Simulation summary

TaW2Nb [C2/m] by SevenNet-l3i5 (machine-learned potential) → bulk modulus K 248 GPa
orthorhombic Sc<sub>2</sub>Ru<sub>3</sub>Ga [Cmmm, #65] by DFT-PBEsol → volume per atom 15.0 Å^3/atom
Fr2WOCl5 [I4mm], +1% biaxial strain in the (001) plane by SG4 → volume per atom 31.5 Å^3/atom
tetragonal HfRu<sub>4</sub>Zn<sub>2</sub>Ge [P4/mmm, #123] by DFT-r2SCAN → volume per atom 14.2 Å^3/atom